Simulation summary

Formula	Symmetry	Case	Theory	Remark	Result	expt.
cubic tungsten dioxide	Fm3̄m	-	PBEsol	-	density of states within about 0.2 eV of the Fermi level 1.407 states/eV per atom; mean Fermi velocity 2.107 10⁵ m/s; Drude plasma energy (mean over directions) 4.687 eV; resistivity times mean free path, ρλ (mean over directions) 5.495 10⁻¹⁶ Ω m²	-
orthorhombic Ga₂Al₂N₃P	Cmm2	-	r2SCAN	-	volume 13 Å³/atom	-
Pd3Ag	Pm-3m	-	PBEsol+SOC	-	density of states within about 0.2 eV of the Fermi level 1.042 states/eV per atom	-
orthorhombic In₄NAs₃	Pmm2	-	r2SCAN+D3(BJ)	-	volume 24 Å³/atom	-
monoclinic Co₂NiSi₃P₆	C2	-	PBEsol	-	formation energy -0.3 eV/atom	-
tetragonal Al₃N₂As	I4̄m2	on the lattice of Ga3N2As	PBEsol	-	density of states within about 0.2 eV of the Fermi level 0.130 states/eV per atom; Drude plasma energy (along c) 1.277 eV; resistivity times mean free path, ρλ (mean over directions) 51.62 10⁻¹⁶ Ω m²; resistivity times mean free path, ρλ (in the basal plane) 39.15 10⁻¹⁶ Ω m²	-
Fe5Ni	P4/mmm	-	PET-OMat-S (machine-learned potential)	not the ground state	elastic constant C11 297.5 GPa; elastic constant C12 34.21 GPa; elastic constant C13 106.1 GPa; elastic constant C33 203.5 GPa; elastic constant C44 55.56 GPa	-
cubic Nb₆BiSb	Pm3̄	-	SCAN	-	density of states within about 0.4 eV of the Fermi level 0.605 states/eV per atom	-
zinc selenide	-	+5.4% shear strain between [110] and [001]	HSEsol	-	computed band gap 2.1 eV	unstrained ZnSe (F-43m): band gap = 2.7 eV (bulk)
trigonal Sr₂CdI₆	P3̄1m	at 4.5 GPa	HSE06+D3	-	computed band gap 3.0 eV	-
monoclinic Sr₂PdPtAs₂	Pc	-	rev-vdW-DF2	doubtful: it includes the strain energy of another functional's geometry	formation energy -1.0 eV/atom	-
rhombohedral YOsH₆	R3̄m	-	PBEsol	-	formation energy -0.2 eV/atom	-
tetragonal BeGa₂SiN₄	I4̄2m	-	PBEsol	-	hole mass (harmonic mean over directions) 0.544 m_e; shear modulus (Hill average) 130.0 GPa; Young's modulus (Hill average) 322.3 GPa; elastic constant C11 311.2 GPa; elastic constant C12 145.4 GPa	-
triclinic CsSiS₃	P1̄	-	r2SCAN	-	longest distance from S to its first shell of neighbours 2.398 Å	-
hexagonal Sc₃Ru₂In₃	P6̄2m	-	r2SCAN	-	resistivity at 300 K 45 μΩ cm	-
orthorhombic In₃AlSb₄	Pmm2	-	WC	doubtful: the result may owe much to the strain of another method's geometry	computed band gap 0.0 eV	-
trigonal Nb₃VP₄	P3m1	-	WC	-	volume 15 Å³/atom	-
cubic MgTiPtCu	F4̄3m	-	PET-OMat-S (machine-learned potential)	-	bulk modulus 126 GPa	-
tetragonal BaAgS₂	P4/mmm	-	PBEsol	-	volume 25 Å³/atom	-
trigonal BSeF	P3m1	-	PET-MAD-S 1.6+D3(BJ) (machine-learned potential)	-	bulk modulus 33 GPa	-
Be2SSe	I-42d	at 4 GPa	r2SCAN	-	computed band gap 3.2 eV	-
orthorhombic V₅Sn	Cmmm	-	PET-MAD-S 1.6 (machine-learned potential)	-	lowest optical phonon at the zone centre (negative if imaginary) 122.9 cm⁻¹	-
trigonal ZrTiGeS₆	P3m1	-	TPSS	-	computed smallest direct gap 0.616 eV	-
rhombohedral zinc silicon nitride	R3̄m	-	PBEsol	-	hole mass (harmonic mean over directions) 0.665 m_e; shear modulus (Hill average) 126.6 GPa; Young's modulus (Hill average) 325.4 GPa; elastic constant C11 547.2 GPa; elastic constant C12 133.3 GPa	-